Calculated properties

PET-OMat-S (machine-learned potential) predicts that V₂In₂C (P6₃/mmc, hexagonal) has an elastic constant C44 of 49.94 GPa, a Poisson's ratio (Voigt–Reuss–Hill average) of 0.254, a speed of sound (longitudinal, polycrystalline) of 5.182 km s⁻¹, a polycrystalline transverse sound velocity of 2.977 km s⁻¹ and a Debye temperature from elastic wave velocities of 392.4 K.
PBEsol predicts that Mg2Cd2Se3Te (C2) has a polycrystalline transverse sound velocity of 1.763 km s⁻¹ and a Debye temperature from elastic wave velocities of 193.1 K.
r2SCAN predicts that Cs₂Cu₂HfTe₄ (C222, orthorhombic) has a V/N of 34.3 Å3/atom.
r2SCAN+D4 predicts that C₄H₁₂Br₄CuN₂ (C2/c, monoclinic) (at 9 gigapascals) has a V/N of 9.3 Å3/atom.